gaseous HfF4(SMe2), name: (dimethyl sulfide)tetrafluorohafnium by binary-encounter-Bethe (BEB) theory on Hartree-Fock orbitals with an ωB97M-V threshold (remark: not checked against measurements; Hartree-Fock's electronic state may differ from DFT's) => total electron-impact ionization cross section at 100 eV 14.9 Å², total electron-impact ionization cross section at 200 eV 12.9 Å², total electron-impact ionization cross section at 500 eV 8.15 Å², total electron-impact ionization cross section at 1000 eV 5.10 Å²
gas-phase reaction Zn(iPr)Cl → ZnHCl + propene by r2SCAN-D4//PBE0-D3(BJ) (remark: not checked against measurements) => reaction enthalpy at 298 K 91.0 kJ/mol
rutile-type TiO$_2$ with 2 Te substituted for Ti per 8 formula units, SG Cm, 1 SQS cell, unstressed, ideal-rutile axes a ≤ b by DFT-LDA (remark: the same calculation in PBEsol on the r2SCAN+rVV10 structure missed its lab check) => optical permittivity along a 7.84, optical permittivity along b 7.84, optical permittivity along c 10.27
wurtzite GaN in P6$_3$mc, No. 186, W in an interstitial position (W$_{i}$), spin state with total moment 1 μB for defect charge +1 and 0 μB for defect charge 0 by hybrid DFT (HSE06) (remark: the same atoms are lower as another defect; such values missed their lab check) => relaxation energy (charge +1, from the geometry of charge 0) 0.53 eV, Huang Rhys factor (charge +1, from the geometry of charge 0) 17, effective phonon energy (charge +1, along the +1/0 configuration coordinate) 25 meV, relaxation energy (charge 0, from the geometry of charge +1) 0.54 eV, Huang Rhys factor (charge 0, from the geometry of charge +1) 18, effective phonon energy (charge 0, along the +1/0 configuration coordinate) 25 meV
the gas-phase dissociation AsF4 → AsF3 + F by ωB97M-V//ωB97X-D3(BJ) (remark: not checked against measurements) => bond dissociation energy at 0 K 1.43 eV
*MoOCl$_3$ + *Zn → *MoOCl$_2$ + *ZnCl on Mo(110) by harmonic transition-state theory on rev-vdW-DF2 (remark: this method missed its lab check on barriers; only an estimate, as no saddle converged) => log10 of the forward rate constant in s⁻¹ (200 °C, per site at unit coverages) 5.2, log10 of the forward rate constant in s⁻¹ (300 °C, per site at unit coverages) 6.6, log10 of the forward rate constant in s⁻¹ (400 °C, per site at unit coverages) 7.5, log10 of the backward rate constant in s⁻¹ (300 °C, per site at unit coverages) 8.4
clean Pt(111) surface, MoO2Cl2 adsorbed on a full inhibitor layer of butanethiol (bound by BuSH → C4H9S* + ½ H2; 5.4 per nm²), less one molecule per cell,, slab cell with a surface area of 1.67 nm² by r2SCAN+rVV10 (remark: not checked against measurements; it binds more strongly between the inhibitors; the adsorbed precursor is ionized, so this holds only at about one per cell) => molecular adsorption energy (negative if bound) -1.08 eV
clean Cu(111) surface, surface Cu atom (bonded to 9 Cu, and to N of the adsorbate; 0.1 Å above the adsorbate-free surface's top heavy atom; one of 2 alike) beside intact adsorbed benzotriazole, adsorption density 1.14 nm⁻² by PBEsol ΔSCF on r2SCAN+rVV10 geometries (remark: its lab check passed, but had no case like this) => core-level Cu 2p3/2 binding energy (from the Fermi level, calibrated to one measured line) 932.65 eV, core-level Cu 2p3/2 binding-energy shift (relative to the substrate's own line) -0.16 eV
(0001) surface of ruthenium carrying 4.0 Cl per nm² on the terrace, etch step *RuOCl2 + *Cl → RuOCl3(g) (the Ru is an adatom, and takes Cl from the terrace), A = 1.01 nm² per surface cell by transition-state theory on RPBE//r2SCAN+rVV10 (remark: not checked against measurements; the products lie above the transition state; the saddle may be that of another motion) => log10 of the rate constant of crossing the barrier in s⁻¹ (25 °C) 0.5, log10 of the rate constant of crossing the barrier in s⁻¹ (250 °C) 5.7, log10 of the rate constant of crossing the barrier in s⁻¹ (600 °C) 8.4
gaseous CBr3I, name: tribromoiodomethane by ωB97M-V//ωB97X-D3(BJ) => I 5p share of the extra electron's orbital in the relaxed anion 42 %, C 2p share of the extra electron's orbital in the relaxed anion 20 %, Br 4p share of the extra electron's orbital in the relaxed anion 19 %, C 2s share of the extra electron's orbital in the relaxed anion 15 %, root-mean-square radius of the extra electron's orbital in the relaxed anion 2.3 Å
acid dissociation [WO$_2$(C$_2$H$_3$O$_2$)(OH)$_2$(H$_2$O)]⁻ ⇌ [WO$_2$(C$_2$H$_3$O$_2$)(OH)$_3$]²⁻ + H⁺ in aqueous solution, ligand, in any protonation state: acetate by LC-ωPBE-D3(BJ)/SMD//B3LYP-D4 with no outer waters and a literature proton hydration energy (remark: the same calculation in ωB97M-V/SMD missed its lab check; the method's mean absolute error on like measurements is 4.1 log units) => pKa at 25 °C 12.9
polar orthorhombic (Pca21) HfO2 with Y on 6.25% of the cation sites and compensating vacancies on 1.56% of the O sites, (001) film at -1% biaxial strain, one quasi-random Hf30Y2O63 cell by r2SCAN+rVV10 => mean Bader charge of Y 2.23 e, mean Bader charge of Hf 2.72 e, mean Bader charge of O -1.37 e
splitting of surface-bound SiF$_2$I into surface-bound SiF$_2$ and one iodine adatom on the silicon/titanium-terminated (131) face of C54 TiSi$_2$ (a-axis shortest, c-axis longest) by harmonic transition-state theory on optB88-vdW//rev-vdW-DF2 (remark: the same calculation in rev-vdW-DF2 missed its lab check on barriers) => log10 of the forward rate constant in s⁻¹ (200 °C) 12.4, log10 of the forward rate constant in s⁻¹ (300 °C) 12.4, log10 of the forward rate constant in s⁻¹ (400 °C) 12.5, log10 of the backward rate constant in s⁻¹ (300 °C, per site at unit coverages) 8.6
FeBr(CO)⁺ formation from gas-phase FeBr$_2$(CO) (e⁻ + FeBr$_2$(CO) → FeBr(CO)⁺ + Br + 2e⁻) by B2GP-PLYP-D3(BJ)//ωB97X-D3(BJ) (remark: not checked against measurements) => thermochemical threshold energy at 0 K 11.04 eV
amorphous InGaZnO4, O atom (neighbours Ga at 1.88 Å (which has 4 O), Zn at 2.04 Å (4 O), In at 2.11 Å (5 O), Zn at 2.37 Å (4 O); 2.05 Å from the defect) at an O vacancy (charge +2; the missing O was bonded to 2 In and 2 Zn; nearest metals Zn at 2.1 Å, In at 2.3 Å, In at 2.4 Å, Zn at 2.6 Å and Ga at 3.2 Å) by DFT (r2SCAN) (remark: such values missed their lab check; a learned potential made the glass; the sign means little, as η is near 1) => quadrupole coupling C_Q of ¹⁷O 3.43 MHz, field-gradient asymmetry η 0.84
monoclinic ZrO$_2$ in P2$_1$/c, No. 14, zirconium–oxygen divacancy (Vac$_{Zr}$–Vac$_{O}$), charge -3, spin 1/2, on the O site with 3 Zr at a mean 2.09 Å, about C1 symmetry, nucleus: O with 2 Zr at 1.94 to 1.95 Å, 3.66 Å from the atom with the most spin by r2SCAN on HSE06 geometries (remark: in a test radical the isotropic part was over 25% off the all-electron value) => isotropic ¹⁷O hyperfine coupling a -5.99 MHz, axial ¹⁷O hyperfine coupling b (A∥ = a + 2b) -1.20 MHz